bare TiN(100) versus amorphous Al2O3 with 7.2 OH per nm², initial uptake of tetrakis(dimethylamido)molybdenum after the inhibitor bis(dimethylamino)dimethylsilane (100 Pa; a full layer wherever it stays), precursor at 10 Pa | transition-state theory on optB88-vdW//r²SCAN+rVV10 (no better than guessing on published processes) (remark: r2SCAN+rVV10 missed its lab check on sticking probabilities; first steps on ideal surfaces, not a film's selectivity; one patch of a glass that a learned potential made; the slab has a lower form; this approach missed its lab check on selectivity; uptake on TiN(100) is rough) | log10 of the uptake rate on TiN(100) over that on Al2O3 at 150 °C: -7.3